DFT results

compound	space group	case	method	remark	nearest-neighbour distance dNN of Sc (neighbour: O), charge +3 [Å]	off-center displacement of Sc (charge state +3) [Å]	nearest-neighbour distance dNN of Sc (neighbour: O), charge -1 [Å]	off-center displacement of Sc (charge state -1) [Å]
PbZrO3	Pbam	Sc on Zr's site	HSE06	this charge state isn't settled	2.04	0.07	2.04	0.02